Calculated properties

RbBiO2 in R-3m, No. 166 was studied in r2SCAN, of the electrons alone, at long wavelengths, where its index of refraction (n) equals 2.241 and its refractive index anisotropy (Δn) equals 0.458.

Within r2SCAN, of the electrons alone, at long wavelengths, CaHF (calcium hydride fluoride) in F-43m, No. 216 is found to have an index of refraction (n) of 1.646 and a refractive index anisotropy (Δn) of 0.000.

Within r2SCAN, of the electrons alone, RhAsS in P213, No. 198 is found to have an index of refraction (n) of 4.109 and a refractive index anisotropy (Δn) of 0.000.

Within r2SCAN, of the electrons alone, at long wavelengths, KIO3 in Pna21 is found to have an index of refraction (n) of 1.804 and a refractive index anisotropy (Δn) of 0.091. Experiment gives KIO3 (triclinic, P1) a refractive index of 1.828 (single crystal, at 500 nm, middle principal value).